{"compound": "La2RuLi3", "space_group": "R-3m, No. 166", "system": "at the lattice parameters of La2RuZn3", "method": "DFT (r2SCAN)", "mean NN distance [Å]": 2.878, "average nearest-neighbor distance at the 6-coordinate Li site [Å]": 2.744}
{"compound": "Hf3ZrTa2N6", "space_group": "C2", "method": "DFT (PBEsol)", "volume per atom [Å³/atom]": 11.1}